β-GaLiO2, (100)-oriented surface / HSE06, as a correction to r2SCAN / ionisation energy by HSE06 7.81 eV / electron affinity by HSE06 2.71 eV
Sn2AuPtBa [P4/nmm], (100)-oriented surface / r²SCAN / surface energy 0.8 J/m2
Co2Fe7 [P-3m1] / OFR2 / energy of formation -0.1 eV/atom
Zr4BN [Imma] / GGA-PBEsol / calculated band gap 0.0 eV
PdAs2F12 [P-1] / r2SCAN+rVV10 / volume 12 Å³/atom
Al4PdTb2Ge2 [I4/mmm] / r²SCAN / volume 19 Å³/atom
Ir3HfMg2 [Cmmm] / r²SCAN / calculated band gap 0.0 eV
SmTiO3Cl [C2/m] / r²SCAN / energy of formation -3.4 eV/atom
Ni4Mg2C [I4/mmm] / r²SCAN / net moment 0.0 μB/atom
IrSnSe [Pbca] / r²SCAN / density 10.75 g/cm³ / energy above competing phases 45 meV/atom / cohesive energy 4.73 eV/atom
ZrO2 [P42/nmc] / r²SCAN / energy of formation -3.7 eV/atom; vs measured: ZrO2 (monoclinic, P21/c): formation enthalpy -258.5 kcal/mol (298 K)
GdLa2O3 [P-3m1], (10-12)-oriented surface / PET-MAD, on structures that it relaxed and DFT didn't (remark: on (10−12), next to Gd and La) / energy of H2's fragments side by side by a learned potential, which relaxed the structures -1.33 eV